formula; space group; system; functional; remark; result
CrRh; P4/mmm, no. 123; -; GGA-PBEsol; without LO-TO splitting; top zone-centre optical mode 199 1/cm
Ag2BeGeS4; I-42m, no. 121; -; HSE; -; "crystal density 4.451 g cm⁻³; average nearest-neighbor distance 2.258 Å; unit-cell edge length a 5.074 Å; unit-cell parameter c 12.33 Å; mean bond length between the Ge site and its 4 nearest neighbours 2.241 Å"
GeV2C2Sn; P3m1; on the lattice of GeSi2C2Sn; TPSS; -; theoretical Eg 0.00 eV
BeHg3S4; I-42m, no. 121; under biaxial strain of -1% in the (001) plane; GGA-PBEsol; -; average volume per atom 21.7 Å³/atom
AgCuHfPt; I-4m2, no. 119; -; MVS; -; "electronic density of states near the Fermi level (within about 0.2 eV) 0.424 states/eV per atom; mean carrier speed at the Fermi energy 3.297 10⁵ m/s"
Al2As4Ba2Sr; C2/m, no. 12; -; GGA-PBEsol; -; average volume per atom 27.4 Å³/atom
Co2In3Ta3; P-62m, no. 189; -; v2-sregTM; -; "electronic density of states near the Fermi level (within about 0.2 eV) 0.341 states/eV per atom; spin polarisation in the vicinity of the Fermi level -26.93 %; maximum site-projected spin moment 0.969 μ_B"
HfTi2Fe3Al6; Imm2; on the lattice of HfTi2Ru3Al6; GGA-PBEsol; -; frequency of the lowest Γ-point optical mode (negative values denote imaginary frequencies) 82.64 1/cm